When SnThLi2Se4 (space group P2/m) (under biaxial strain of -1% in the (001) plane) is calculated with DFT (r2SCAN), the longest Li–X distance (X = first-shell neighbor) is 2.940 angstrom and the (001) out-of-plane strain is 0.620 %.
When Sr2Al3 (space group Fdd2) (on the lattice of Ca2Al3) is calculated with DFT (PBEsol), the electronic DOS in a window of about ±0.2 eV centered on the Fermi energy is 0.583 states/eV per atom.
We ran DFT (PBEsol) on Al4ScLuS8 (space group C2/m) and found that its lowest Γ-point phonon frequency excluding acoustic modes (imaginary reported as negative) is 82.20 cm-1.
We ran DFT (PBEsol) on Sc2Sr2O5 (space group P4/mmm) and found that its average volume per atom is 14.2 A^3/atom.